Computed values

Crystal  Space group  System  Method  Remark  Result
MoSe2Te2Ti  P3m1, No. 156  P on the Se site (next to 3 Ti), substituted fraction x = 1/8  rev-vdW-DF2  -  DOS within ~0.4 eV of EF 0.412 states/eV per atom
Nb2Se7Ta2Te  -  freestanding sheet  RPBE  -  DOS within ~0.4 eV of EF 0.537 states/eV per atom
C2Hf5N3  C2/m, No. 12  B on the N site (site 2 of 2), substituted fraction x = 1/9  rSCAN  -  DOS within ~0.4 eV of EF 0.228 states/eV per atom
O9ReW2  Cmmm, No. 65  -  rSCAN  -  DOS within ~0.4 eV of EF 0.130 states/eV per atom
Al3N2P  P3m1  -  MS2  -  DOS within ~0.4 eV of EF 0.035 states/eV per atom
HfO8WZr2  P-4m2, No. 115  -  GGA-PBEsol  -  DOS within ~0.4 eV of EF 0.294 states/eV per atom; mixing energy relative to Hf3WO8 and Zr3WO8 in the P-4m2 structure -0.748 meV/atom
Al2Ni  P-3m1, No. 164  -  WC  -  DOS within ~0.4 eV of EF 0.444 states/eV per atom
IrNi3Si4  Pm, No. 6  Al on the Si site (site 2 of 4), with 6.25% aluminum  GGA-PBE  -  DOS within ~0.4 eV of EF 0.284 states/eV per atom
CGe6Si7  Cm, No. 8  Ga on the Si site (site 3 of 7), with 7.14% gallium  GGA-PBE  -  DOS within ~0.4 eV of EF 0.134 states/eV per atom
CoFe4  I4/m, No. 87  neutral Co vacancy, 25-atom supercell  GGA-PBE  -  DOS within ~0.4 eV of EF 0.776 states/eV per atom; spin polarization around the Fermi energy -13.55 %; total spin moment per cell 57.37 μ_B; maximum local spin moment 2.634 μ_B
Co3Fe2Ga  P4/mmm, No. 123  -  GGA-PBE  -  DOS within ~0.4 eV of EF 0.594 states/eV per atom; spin polarization around the Fermi energy -36.46 %; maximum local spin moment 2.682 μ_B
CGe2Pb2Sn  P3m1, No. 156  neutral Ge vacancy (next to 4 Pb), 24-atom supercell  GGA-PBE  -  DOS within ~0.4 eV of EF 0.389 states/eV per atom
PdPtSi  I-4m2, No. 119  Cu on the Pd site, substituted fraction x = 1/8  GGA-PBEsol  -  DOS within ~0.4 eV of EF 0.421 states/eV per atom
GeNiPdSi  Pmn21, No. 31  -  GGA-PBE  -  DOS within ~0.4 eV of EF 0.299 states/eV per atom
OSn  -  F on the O site in a sheet, with 5.56% fluorine  DFT-LDA  -  DOS within ~0.4 eV of EF 0.160 states/eV per atom
Ti2AlC MAX phase  P63/mmc  neutral Al vacancy, 32-atom cell  SCAN  -  DOS within ~0.4 eV of EF 0.471 states/eV per atom
ZrN  P63/mmc  -  WC  -  DOS within ~0.4 eV of EF 0.299 states/eV per atom
HfN2Ta  P-6m2, No. 187  neutral N vacancy, 36-atom supercell  GGA-PBE  -  DOS within ~0.4 eV of EF 0.365 states/eV per atom
C2TaZr  P4/mmm, No. 123  -  GGA-PBEsol  -  DOS within ~0.4 eV of EF 0.262 states/eV per atom
Heusler Ni2MnSn  Fm-3m  Mg substituting for Mn, 12.5% Mg  GGA-PBEsol  -  DOS within ~0.4 eV of EF 0.617 states/eV per atom; spin polarization around the Fermi energy -22.65 %; total spin moment per cell 27.89 μ_B; maximum local spin moment 3.472 μ_B
B2Ta  Cmmm, No. 65  -  GGA-PBE  -  DOS within ~0.4 eV of EF 0.318 states/eV per atom
Mo3ReS8  Pmm2, No. 25  Cr on the Mo site (site 3 of 3), substituted fraction x = 1/6  DFT-LDA  doubtful  DOS within ~0.4 eV of EF 0.271 states/eV per atom
CaCu5-type Ni5Y  -  Ca on the Y site, substituted fraction x = 1/6  GGA-PBE  -  DOS within ~0.4 eV of EF 1.141 states/eV per atom; spin polarization around the Fermi energy -34.12 %; total spin moment per cell 9.557 μ_B; maximum local spin moment 0.403 μ_B
N2VW  Pmm2, No. 25  -  revPBE  -  DOS within ~0.4 eV of EF 0.457 states/eV per atom
D022 HfAl3  I4/mmm  Pb substituting for Al (site 1 of 2), 1 in 27  GGA-PBE  -  DOS within ~0.4 eV of EF 0.314 states/eV per atom
ordered Si1.5Ge0.5C  P3m1, No. 156  Bi on the Ge site, substituted fraction x = 1/4  GGA-PBEsol  -  DOS within ~0.4 eV of EF 0.215 states/eV per atom
HfTi7Si8  Pm  V substituting for Ti (site 7 of 7), 1 in 14  r2SCAN+D3(BJ)  -  DOS within ~0.4 eV of EF 0.380 states/eV per atom
B6Y  Pm-3m, No. 221  Hf on the Y site, substituted fraction x = 1/8  r2SCAN meta-GGA  -  DOS within ~0.4 eV of EF 0.118 states/eV per atom
CdGa2Li  P2/m, No. 10  neutral antisite Ga on the Cd sublattice (site 2 of 2), 24-atom supercell  r2SCAN+D3(BJ)  -  DOS within ~0.4 eV of EF 0.323 states/eV per atom
SiTa2  I4/mcm, No. 140  As on the Si site, substituted fraction x = 1/8  DFT-LDA  -  DOS within ~0.4 eV of EF 0.600 states/eV per atom
CaCd3  Pm-3m  neutral Ca interstitial, 32-atom cell  GGA-PBEsol  -  DOS within ~0.4 eV of EF 0.504 states/eV per atom
CHf4N5Nb2  P-3m1, No. 164  O on the N site (site 3 of 3), with 20% oxygen  PBE+SOC  -  DOS within ~0.4 eV of EF 0.290 states/eV per atom